[PBEsol + dilute-defect thermodynamics] Al8Mo3 (C2/m), Mo excess of 0.2 at.%, monoclinic cell setting with β = 101° (remark: the same calculation in r2SCAN missed its lab check on diffusion in compounds): effective Arrhenius activation energy at 300 °C for vacancy-mechanism diffusion along [010] via V_Al, vacancy formation included = 2.28 eV, effective activation energy for diffusion via Al interstitials along the b axis at 300 °C (formation + migration) = 4.36 eV
[HSE06] polar orthorhombic (Pca21) HfO2 with Mg on 6.25% of the cation sites and compensating vacancies on 3.12% of the O sites, stress-free, one quasi-random Hf30Mg2O62 cell (remark: not checked against measurements): average high-frequency dielectric constant ε_∞ = 4.29
[ωB97M-V without VV10//ωB97X-D3(BJ)] gaseous InMe(SiMe3), name: methyl(trimethylsilyl)indium: molecular dipole moment = 0.92 D
[r2SCAN with HSE06 band edges] ordered Ge0.25Si0.75 (P-4m2), As interstitial (As(i)), ordered alloy, elemental reference states for all atomic chemical potentials (remark: a lower state may be missing; not checked against measurements): formation energy ΔE_f with the Fermi level at the center of the bandgap = 3.83 eV, favoured charge state with the Fermi energy at the middle of the band gap = 0.00 e
[HSE06-D3(BJ)//r2SCAN+rVV10] amorphous Ta2O5 with 4.7 OH per nm², reaction O-H* + HfCp2Cl2 → O-Hf(C5H5)2Cl* + HCl (HfCp2Cl2 = dichlorobis(cyclopentadienyl)hafnium), 1.27 nm² cell (remark: not checked against measurements; one patch of a glass that a learned potential made; the slab has a lower form): energy change of reaction from isolated reactants to adsorbed products = -1.14 eV, reaction energy from the separated reactants to the separated products = -0.69 eV, net reaction energy with reactants and products at infinite separation and the surface annealed = -0.82 eV, desorption energy of the gaseous by-product = 0.45 eV
[optB88-vdW//rev-vdW-DF2] CHCCHCO(ads) on Ru(10-11) (remark: the same calculation in rev-vdW-DF2 missed its lab check on binding energies): Gibbs adsorption energy within the harmonic approximation at 200 °C and 10 Pa = -3.40 eV, Gibbs adsorption energy within the harmonic approximation at 300 °C and 10 Pa = -3.07 eV, Gibbs adsorption energy within the harmonic approximation at 400 °C and 10 Pa = -2.75 eV
[PBEsol] wurtzite GaN co-doped with Mg (8.33% of cation sites) and Sn (8.33% of cation sites), 0 GPa, Ga40Mg4Sn4N48 quasirandom supercell, single configuration, one polar domain (remark: the same calculation in r2SCAN+rVV10 missed its lab check): d33 piezoelectric coefficient = 3.9 pm/V, d31 piezoelectric coefficient = -1.9 pm/V, d15 piezoelectric coefficient = -4.0 pm/V, d33,f piezo coefficient of a clamped thin film (c-axis direction) = 2.83 pm/V
[r2SCAN] amorphous phase of In-Ga-Zn-O with 2:1:1 cation stoichiometry, O atom (bonded to 2 In, 1 Ga and 1 Zn; 3.47 Å from the defect) at an O vacancy (charge 0; the missing O was bonded to 2 In and 2 Zn; nearest metals Zn at 1.6 Å, In at 1.9 Å, In at 2.2 Å, Zn at 2.4 Å and In at 3.5 Å) (remark: such values missed their lab check; a learned potential made the glass): C_Q(¹⁷O) = -3.59 MHz, η (EFG) = 0.48
[rev-vdW-DF2] C2H2* → 2 CH* on Ir(211) (remark: not checked against measurements): reaction energy E_rxn, non-interacting separate adsorbates = -0.18 eV
[HSE06 at r2SCAN's lattice] GaAs, H–Si complex (H(i)–Si(As)), 0 charge state, symmetry close to C3v: d(H–Si) at the defect (64-atom host supercell, 1 k-point) = 1.525 Å
[CCSD(T)//PBE0-D3(BJ)] the gas-phase reaction InMe2Et → InMeEt + Me (remark: not checked against measurements): bond dissociation enthalpy, ΔH_298 = 263.6 kJ mol⁻¹
[a collision-limit estimate on CCSD(T)//PBE0-D3(BJ)] gas-phase reaction Co(SiCl3)(CO)4 → Co(SiCl3)(CO)3 + CO (remark: not checked against measurements; a ground state's spin is unsure; a large T1 diagnostic): upper limit of log10 k∞ (k∞ in s⁻¹) at 200 °C = 2.3, upper limit of log10 k∞ (k∞ in s⁻¹) at 300 °C = 5.1, upper limit of log10 k∞ (k∞ in s⁻¹) at 400 °C = 7.1
[r2SCAN+rVV10] bare W(110), tetrakis(dimethylamido)hafnium adsorbed on a full inhibitor layer of HCOOH (bound by HCOOH → CHO2* + ½ H2; 7.4 per nm²), less one molecule per cell,, 1.48 nm² cell (remark: not checked against measurements; a better pose may have been missed): E_ads of the molecule (negative = bound) = -0.95 eV
[HSE06-D3(BJ)//r2SCAN+rVV10] (001) SnF4, reaction Sn(PMe3)* + 4 F* → Sn vacancy + SnF4(PMe3)(g) at a top Sn atom (originally bonded to 6 F), simulation cell with a 1.65 nm² cross-section parallel to the surface (remark: not checked against measurements; a state may be metastable): energy required for desorption of the etch product = 4.93 eV
[r2SCAN+rVV10 on rescaled rev-vdW-DF2 geometries] hydrogen diffusion from below toward the Pt(111) surface, 14.8 at./nm² of adsorbed H (7 per simulation cell), weakest-bound atom migrating from the deeper (2.15–4.3 Å) to the shallower (≤ 2.15 Å) subsurface region, most stable site in each, others as surface spectators (remark: not checked against measurements): overall barrier height excluding zero-point energy = 0.08 eV
[transition-state theory on HSE06-D3(BJ)//r2SCAN+rVV10] amorphous InGaZnO4 with 6.9×10¹⁴ OH/cm², reaction O-Si(SiCl3)Cl2* + H2O → O-Si(SiCl3)Cl(OH)* + HCl (co-reactant's ligand exchange; following O-H* + Si2Cl6 → O-Si(SiCl3)Cl2* + HCl; the grafted Si is bonded to one O of the surface; SiCl3 = trichlorosilyl), cell cross-section 1.16 nm² parallel to the surface (remark: r2SCAN+rVV10 missed its lab check on barriers; one patch of a glass that a learned potential made): decadic logarithm of the kinetic constant in 1/s for an intermediate crossing the barrier at 300 °C = 5.7, decadic logarithm of the kinetic constant in 1/s for an intermediate crossing the barrier at 400 °C = 6.8
[BEEF-vdW on rev-vdW-DF2 geometries] pristine Cu(111), ordered monolayer of the phosphonic acid C10H6F17O3P (R-PO(OH)2 → RPO3* + H2, R = 1H,1H,2H,2H-perfluorodecyl), molecules packed at 2.6 per nm², 1 to a cell (remark: this kind of calculation missed its lab check; such changes were mostly too negative): overlayer-induced change in work function ΔW = 1.05 eV
[r2SCAN+rVV10//rev-vdW-DF2] AlI on Al/Ni-terminated NiAl(110) (remark: the same calculation in rev-vdW-DF2 missed its lab check): adsorption energy E_ads (negative = bound) = -2.95 eV, E_form (ref. Al(s), HI(g), H2(g)) = -2.10 eV
[rev-vdW-DF2] an adlayer of atomic I on Si-terminated hexagonal MoSi2(10-11), 1.07 nm² cell: work function Φ at 5.6 nm⁻² = 4.80 eV, mean net charge per adsorbate from Bader analysis, coverage 5.6 per nm² = -0.37 e
[optB88-vdW//rev-vdW-DF2] reaction Ti(N(CH3)2)2Cp(NH)* → Ti(N(CH3)2)2(Cp)* + NH* on N/Ti-terminated TiN(100) (remark: this method puts whole depositions too far uphill): reaction energy E_rxn, non-interacting separate adsorbates = 0.76 eV
[ωB97M-V/SMD//B3LYP-D4 with 12 explicit outer waters and a learned potential's vibrations] reaction [Mg(OH)2(H2O)4] (octahedral, singlet) → [Mg(OH)2(H2O)3] (trigonal bipyramidal, singlet) in water, H₂O(l) used to balance the equation (remark: not checked against measurements; unsure by about 10 kJ/mol): standard-state Gibbs free energy change (25 °C) = 2.0 kJ mol⁻¹
[r2SCAN+rVV10] polar orthorhombic (Pca21) Hf0.5Zr0.5O2 with W on 12.5% of the cation sites and compensating vacancies on 6.25% of the cation sites, stress-free, one quasi-random Zr14Hf12W4O64 cell, single domain, axis 1 the long one and 3 along the polarization as counted from fluorite (remark: the polar phase is strongly distorted; functionals disagree widely): clamped-ion piezoelectric stress constant e33 = 0.34 C m⁻², internal-relaxation part of the piezoelectric stress coefficient e33 = -1.43 C m⁻²
[RPBE] hydrogen grain boundary diffusion in fcc rhodium at the Σ9 (221)[1-10] symmetric tilt GB (remark: the same calculation in r2SCAN missed its lab check): activation energy for diffusion along [1-10] (including any defect formation energy) = 0.09 eV, activation energy for diffusion along [11-4] (including any defect formation energy) = 0.50 eV, activation energy in the easiest direction minus the bulk value = -0.29 eV, difference between grain-boundary and bulk activation energies plus segregation energy (lowest-barrier direction) = -0.56 eV
[r2SCAN] Σ5 (310)[001] symmetric tilt CSL boundary in L1₂ Al3Sc with Al substituted by P, solute replacing Al at 2.2 Å from the GB plane, coverage of 1 atom per 1.06 nm² (remark: not checked against measurements): E_seg relative to a substitutional site in bulk Al3Sc (negative if bound) = -0.81 eV